First-principles data

- K$_2$In$_2$SiS$_4$ in P2$_1$: r2SCAN density 2.95 g/cm³, energy above competing phases 87 meV/atom, cohesive energy 3.50 eV/atom
- Y$_2$O$_2$S (yttrium oxysulfide) in P6$_3$/mmc: r2SCAN density 4.86 g/cm³, energy above competing phases 12 meV/atom, cohesive energy 6.88 eV/atom [observed: Y2O2S (P-3m1): density = 4.86 g/cm³]
- K5PdSbH2 in P4/mmm: r2SCAN density 2.57 g/cm³, energy above competing phases 0 meV/atom, cohesive energy 2.15 eV/atom
- MgHg$_3$ intermetallic in Imm2: r2SCAN density 10.99 g/cm³, energy above competing phases 31 meV/atom, cohesive energy 0.86 eV/atom, states at Fermi level 0.33 per eV per atom
- Ir3As13 in R-3: r2SCAN density 7.96 g/cm³, energy above competing phases 115 meV/atom, cohesive energy 3.92 eV/atom
- silver iron selenide (AgFeSe$_2$) in Pna2$_1$: r2SCAN density 5.54 g/cm³, cohesive energy 3.46 eV/atom
- Ni$_2$Zn$_2$Al intermetallic in I4/mmm: BEEF-vdW density 7.14 g/cm³, states at Fermi level 0.41 per eV per atom
- LuIrSi in Pnma: r²SCAN+rVV10 density 12.99 g/cm³, energy above competing phases -89 meV/atom, cohesive energy 6.85 eV/atom, states at Fermi level 0.28 per eV per atom